Simulation summary

Compound, Symmetry, Functional, Remark, Energy relative to the R-3m structure [meV/atom]
Mg₃ZnO₄, "Pm3̄m, No. 221", RPBE+D3, -, 0.12
zincblende SnGe, -, rSCAN, doubtful: it includes the strain energy of another functional's geometry, -98.47